First-principles data

| Crystal | Space group | Functional | Result |
|---|---|---|---|
| CoRuAg | I4mm | DFT (PBEsol) | density of states within about 0.2 eV of the Fermi level 1.136 states/eV per atom; mean Fermi velocity 2.801 10⁵ m/s; spin polarisation near the Fermi level -5.63 %; shear modulus (Hill average) 94.06 GPa; Young's modulus (Hill average) 244.2 GPa; elastic constant C11 387.1 GPa |
| NbPdGe | #194 | DFT (r2SCAN) | density of states within about 0.2 eV of the Fermi level 0.544 states/eV per atom; Drude plasma energy (mean over directions) 3.091 eV; Drude plasma energy (in the basal plane) 2.909 eV; Drude plasma energy (along c) 3.425 eV; resistivity times mean free path, ρλ (mean over directions) 18.25 10⁻¹⁶ Ω m²; resistivity times mean free path, ρλ (in the basal plane) 20.90 10⁻¹⁶ Ω m² |
| ScZrIr2 | #123 | r2SCAN+rVV10 | density of states within about 0.2 eV of the Fermi level 0.503 states/eV per atom; mean Fermi velocity 4.820 10⁵ m/s |
| OsSi2 (osmium disilicide) | #225 | DFT (LDA) | density of states within about 0.2 eV of the Fermi level 0.650 states/eV per atom; mean Fermi velocity 6.241 10⁵ m/s |